At the r2SCAN+D3(BJ) level, Hf2AlY3N4 (Cm) shows a N(E) within ~0.4 eV of E_F of 0.405 states/eV per atom, a highest phonon frequency at q = 0 for the cell used in the calculation of 585.0 cm^-1 and an energy of mixing ΔE_mix (reference states: Al2HfN2 and Y2HfN2, both in space group R-3m) of 24.07 meV atom⁻¹. According to DFT-PBEsol, w-BN (P6_3mc) (under uniaxial strain of +2.4% in the [11-20] direction) has a ΔE vs. the undeformed cell of 9.265 meV atom⁻¹ and a σ (uniaxial, tension positive) of 20.70 GPa.